With r²SCAN+rVV10, we obtain for BeNiF6 (R-3) a volume of 9.0 Å³ per atom.